Computed values

tetragonal Cu1 Nb2 Pt1 (P4/mmm, tetragonal) by r2SCAN -> N(E$_{F}$) with SOC 0.65 per eV per atom, binding energy per atom relative to free atoms (SOC included) 5.77 eV/atom
hexagonal Ag1 O2 Sc1 (P6$_{3}$/mmc, hexagonal) by r2SCAN -> electron effective mass for density of states calculations 0.79 m₀, effective density of states for electrons at T = 300 K 1.8e+19 cm^-3, CB1–CB2 separation 1.22 eV, effective mass of a hole (m*$_{h}$) 2.0 m₀, density of states effective mass of holes 7.0 m₀, effective density of states for holes at T = 300 K 4.7e+20 cm^-3
rhombohedral Se1 Si3 Te4 Y8 (R$\bar{3}$m, rhombohedral) by r2SCAN+rVV10 -> N(E$_{F}$) with SOC 0.27 per eV per atom
ZnCr2F12 (P-1) by r2SCAN+U+rVV10 -> elastic stiffness C24 2.0 GPa, elastic stiffness C25 1.1 GPa, elastic stiffness C26 -2.9 GPa, elastic stiffness C34 -0.3 GPa, elastic stiffness C35 -2.0 GPa, elastic stiffness C36 -2.5 GPa
monoclinic O4 Ra1 Sr1 (C2/m, monoclinic) by HSE06 -> computed lowest direct bandgap 4.83 eV, computed electronic band gap E$_{g}$ with SOC included 4.47 eV, computed E$_{g}$^dir (with SOC) 4.81 eV
trigonal Ag1 Br6 K1 Te1 (P312, trigonal) by r2SCAN with spin–orbit coupling -> r²SCAN energy gap with spin-orbit interaction 1.78 eV
La5Ir3In2 (I213) by r2SCAN -> formation enthalpy -0.76 eV/atom
triclinic Ag1 F12 Nb2 (P$\bar{1}$, triclinic) by r2SCAN+rVV10 -> density of states effective mass of holes 15 m₀, effective density of states for holes at T = 300 K 1.4e+21 cm^-3, E(VB) − E(VB−1) in the spin channel of the valence-band maximum 0.84 eV, E$_{VBM}$ − E$_{VBM}$(opposite spin) 0.13 eV
tetragonal La1 Mg2 Sc1 (P4/mmm, tetragonal) by r2SCAN -> plasma energy 3.12 eV, √⟨v_F²⟩ 3.20 ×10⁵ m/s, interconnect figure of merit ρλ 17.3 ×10⁻¹⁶ Ω m², lowest plasma frequency ω$_{p}$ 3.05 eV, ω$_{p}$,max 3.26 eV, product of resistivity and electron mean free path along the most favourable axis 16.6 ×10⁻¹⁶ Ω m²
BiSAt (P21/m) by r2SCAN+rVV10 shifted to the HSE06 gap -> refractive index n (λ → ∞) 3.02, electronic dielectric constant 9.09, real refractive index (589 nm) 3.71, optical birefringence (λ → ∞) 0.281, Δn at 589 nm 0.757, direct-transition absorption onset at α = 1 × 10⁴ cm⁻¹ 2.10 eV
ScHfCoRu (F-43m) by r2SCAN -> average volume per atom 16.1 A^3/atom
rhombohedral In2 Ni3 Se2 (R$\bar{3}$m, rhombohedral) by r2SCAN -> elastic stiffness C11 124 GPa, elastic stiffness C12 59.6 GPa, elastic stiffness C13 54.5 GPa, elastic stiffness C33 138 GPa, elastic stiffness C44 42.5 GPa, elastic stiffness C14 -15.9 GPa
monoclinic Cl3 Cs1 Li1 Tl1 (P2$_{1}$/m, monoclinic) by r2SCAN+rVV10 -> ΔE$_{hull}$ 53 meV atom⁻¹, cohesive energy 3.29 eV/atom, mass per unit volume 3.70 g/cm3, spin-orbit-corrected formation energy per atom -1.813 eV/atom
tetragonal As3 Ca2 Ge1 Pd4 (P$\bar{4}$m2, tetragonal) by r2SCAN -> average volume per atom 18.9 A^3/atom
Ti2CrIr2CuAl2 (P-4m2) by r2SCAN -> compression modulus 185 GPa
monoclinic Li1 Lu2 O6 Os1 (P2$_{1}$/c, monoclinic) by r2SCAN -> d$_{NN}$(Os–O) 1.96 Å, d$_{NN}$(Li–O) 2.07 Å, d$_{NN}$(Lu–O) 2.18 Å